Simulation summary

Compound	Symmetry	System	Functional	Remark	Result
cubic Y2O3	Ia-3	Sn on Y's site, on the Y site with 6 O neighbours at a mean 2.28 Å, net spin 1 μB at charge -2 and 0 μB at charge -3	DFT-HSE06	one charge is never the lowest (negative U); such values missed their lab check	relaxation energy (charge -2, from the geometry of charge -3) 0.89 eV; Huang Rhys factor (charge -2, from the geometry of charge -3) 23; effective phonon energy (charge -2, along the -2/-3 configuration coordinate) 31 meV; relaxation energy (charge -3, from the geometry of charge -2) 0.89 eV; Huang Rhys factor (charge -3, from the geometry of charge -2) 23; effective phonon energy (charge -3, along the -2/-3 configuration coordinate) 31 meV
bixbyite In2O3	-	vacancy-fluorine pair (V_In–F_i), on the In site with 6 O neighbours at a mean 2.19 Å, net spin 1 μB at charge -1 and 0 μB at charge -2	DFT-HSE06	one charge is never the lowest (negative U); the same atoms are lower as another defect; a lower electronic state was found; it has rearranged away from the named sites; such values missed their lab check	relaxation energy (charge -2, from the geometry of charge -1) 2.89 eV
amorphous indium gallium zinc oxide with an atomic ratio of In:Ga:Zn = 1:3:6	-	O atom (bonded to 1 Ga and 2 Zn at 1.81 to 1.97 Å) (the lower in coupling of 2 such), defect-free, quenched sample 8	r2SCAN with semicore states	such values missed their lab check; a learned potential made the glass; the sign means little, as η is near 1	quadrupole coupling C_Q of ¹⁷O -4.45 MHz
amorphous HfO2 with 6.7 OH per nm²	-	F atom (bonded to S; F-S 1.66 Å) of intact adsorbed SF4, coverage 0.84 per nm²	PBEsol ΔSCF on r2SCAN+rVV10 geometries	its lab check passed, but had no case like this; one small patch, and a learned potential made the glass	core-level F 1s binding energy (from the vacuum level of the adsorbate-free surface, calibrated to one measured line) 691.42 eV
Sc-O bond-breaking step in wet etching of Sc2O3 (modeled by the ScCl2(H2O)-OSc(OH)2(H2O) cluster) by liquid water	-	3 further explicit waters, in pure water, hydrolysis	ωB97M-V/C-PCM//B3LYP-D4	this method missed its lab check; includes the metal's uptake of water; the metal may hold too few waters; forms with a further bridge, which can be much lower, were left out	Gibbs energy of the reactant complex relative to the separated reactants (25 °C) -154.0 kJ/mol; Gibbs energy of the transition state relative to the separated reactants (Sc-O breaks, 25 °C) -89.1 kJ/mol; Gibbs energy of the product complex relative to the separated reactants (25 °C) -112.5 kJ/mol
SiFI2* → SiFI* + I* on the Mo/Si-terminated (110) surface of tetragonal MoSi2	-	-	optB88-vdW//rev-vdW-DF2	not checked against measurements	reaction energy (each species adsorbed separately) 0.21 eV
Mn substituting for Co at the Σ3 (112)[1-10] symmetric tilt grain boundary in fluorite CoSi2	-	0.96 solute atoms per nm²	RPBE	not checked against measurements	segregation energy from the same sort of site in bulk CoSi2 (negative if bound) (most stable site) -0.61 eV
atomic H adsorbed on Ir(111) precovered with 5.0 CH3C per nm²	-	1.61 nm² cell	optB88-vdW//rev-vdW-DF2	the same calculation in rev-vdW-DF2 missed its lab check on clean surfaces	formation energy (against H2(g)) -0.42 eV
gaseous RhBr4	-	name: rhodium tetrabromide	binary-encounter-Bethe (BEB) theory on G0W0 levels//ωB97X-D3(BJ)	not checked against measurements	total electron-impact ionization cross section at 70 eV 22.5 Å²; total electron-impact ionization cross section at 100 eV 21.3 Å²; total electron-impact ionization cross section at 200 eV 16.3 Å²; total electron-impact ionization cross section at 500 eV 9.34 Å²; total electron-impact ionization cross section at 1000 eV 5.60 Å²
clean β-Si3N4(0001) slab	-	C atom (in C8H12Pt; bonded to 2 H and C, and to Si of the surface) of reacted Pt(MeCp)Me3 (split into C9H15Pt (on N and Si) and H (on N)), coverage 0.67 per nm²	PBEsol ΔSCF on r2SCAN+rVV10 geometries	not checked against measurements; the surface is metastable, as it has a lower form; other products may be lower	core-level C 1s binding-energy shift (relative to C bonded to 3 H and C in gaseous Pt(MeCp)Me3) -0.43 eV
cluster of 2 zinc atoms on the ruthenium (0001) surface with a quarter monolayer of oxygen ordered (2×2) in hcp hollow sites	-	lowest form found, unreacted with the surface	r2SCAN+rVV10	this method missed its lab check; the slab's magnetism may be an artefact	binding energy per atom against isolated adatoms (positive if bound) 0.17 eV; energy to detach one atom as an isolated adatom 0.35 eV; energy per atom relative to the bulk metal 0.03 eV; binding energy per atom against free atoms (positive if bound) 1.66 eV
CH3CH2CH2CH adsorbed on the Al/Cu-terminated (101) surface of θ-CuAl2	-	-	optB88-vdW//rev-vdW-DF2	the same calculation in rev-vdW-DF2 missed its lab check	formation energy (against CH4(g) and H2(g)) 2.80 eV